Calculated properties

We ran HSE06 on ZnIn2O2Se2 (C2) and found that its calculated minimum direct band gap is 0.818 eV.
We ran PBEsol on BaNiO3 (P63mc) (+1.5% uniaxial strain along [11-20]) (remark: without LO-TO splitting) and found that its top zone-centre optical mode is 639 cm^-1.